First-principles data

Compound, Case, Functional, Remark, BDE(0 K) [eV]
gas-phase dissociation CF3COMe → CH3C(O)CF2 + F, "parent molecule: 1,1,1-trifluoroacetone", B2GP-PLYP-D3(BJ)//ωB97X-D3(BJ), not checked against measurements, 4.91
the gas-phase dissociation ZnMe2(NH3) → ZnMe(NH3) + CH3, -, ωB97M-V//ωB97X-D3(BJ), not checked against measurements, 3.21
cleavage of the Ga(NH2)2–Cl bond in gas-phase GaCl(NH2)2, -, CCSD(T)//ωB97X-D3(BJ), not checked against measurements, 4.59
gas-phase dissociation AsH2(SiMe3) → AsH2 + SiMe3, -, ωB97M-V//ωB97X-D3(BJ), not checked against measurements, 2.99
removal of O2CH from gaseous TiCl3(O2CH) to leave TiCl3, -, ωB97M-V//ωB97X-D3(BJ), not checked against measurements, 3.82
the gas-phase dissociation InO(OH) → In(OH) + O, -, ωB97M-V//ωB97X-D3(BJ), not checked against measurements, 2.23
gas-phase dissociation SiH3Et → SiH2Et + H, -, r²SCAN-D4//ωB97X-D3(BJ), not checked against measurements, 3.74
gas-phase dissociation HfCpMe2 → HfMe2 + Cp, -, B2GP-PLYP-D3(BJ)//ωB97X-D3(BJ), not checked against measurements; the spin-orbit correction may lower a closed shell slightly too much, 4.57
gas-phase dissociation HfCp2H → HfCpH + Cp, -, B2GP-PLYP-D3(BJ)//ωB97X-D3(BJ), not checked against measurements; a ground state's spin is unsure; a structure keeps a stray imaginary mode, 5.08
cleavage of the GeI–Br bond in gas-phase GeBrI, -, r²SCAN-D4//ωB97X-D3(BJ), not checked against measurements, 3.43
cleavage of the NH–Br bond in gas-phase NHBr, -, r²SCAN-D4//ωB97X-D3(BJ), not checked against measurements, 2.29
gas-phase dissociation NiCl2(OMe2) → NiCl(OMe2) + Cl, -, ωB97M-V//ωB97X-D3(BJ), not checked against measurements, 3.36
the gas-phase dissociation GaOF → GaO + F, -, r²SCAN-D4//ωB97X-D3(BJ), not checked against measurements, 4.63
cleavage of the Ge(NH2)3–F bond in gas-phase GeF(NH2)3, -, B2GP-PLYP-D3(BJ)//ωB97X-D3(BJ), not checked against measurements, 5.61
gas-phase dissociation SnEtCl → SnCl + C2H5, -, ωB97M-V//ωB97X-D3(BJ), not checked against measurements, 2.15
the gas-phase dissociation W(OMe)3 → W(OMe)2 + OCH3, -, ωB97M-V//ωB97X-D3(BJ), not checked against measurements; a ground state's spin is unsure, 3.47
the gas-phase dissociation AlF → Al + F, -, PBE0-D3(BJ)//ωB97X-D3(BJ), not checked against measurements, 6.70
cleavage of the AlHF–H bond in gas-phase AlH2F, -, CCSD(T)//ωB97X-D3(BJ), not checked against measurements, 3.60
gas-phase diatomic CrS dissociating to Cr + S, -, B2GP-PLYP-D3(BJ)//ωB97X-D3(BJ), not checked against measurements, 2.96
cleavage of the Se(SiH3)–H bond in gas-phase SeH(SiH3), -, r²SCAN-D4//ωB97X-D3(BJ), not checked against measurements, 3.21
gas-phase dissociation Me2O → OCH3 + CH3, parent molecule: dimethyl ether, PBE0-D3(BJ)//ωB97X-D3(BJ), not checked against measurements, 3.36
gas-phase dissociation BMe(NH3) → BMe + NH3, -, PBE0-D3(BJ)//ωB97X-D3(BJ), not checked against measurements, 0.49
dissociation of gaseous Bi(SiH3) into Bi and SiH3, -, CCSD(T)//ωB97X-D3(BJ), not checked against measurements, 1.84
gas-phase diatomic AuH dissociating to Au + H, -, ωB97M-V//ωB97X-D3(BJ), not checked against measurements, 2.95